compound & case & functional & remark & harmonic vibrational frequency [cm⁻¹] & ν̃_harm with H replaced by ²H [cm⁻¹] \\
\hline
α-quartz SiO₂(101̄0) (7.6 vicinal silanols nm⁻²) & band of the Si-O stretch of OH bonded to Si (mixed with the motion of the slab's own bonds; the 3rd highest in wavenumber of 3 such; one mode per cell) at the reacting site after the step O-H* + HfCl4 → O-HfCl3* + HCl, cell covering 1.3 square nanometres & r2SCAN+rVV10 & such values missed their lab check in r2SCAN+rVV10; the product may have lower forms & 873 & 884 \\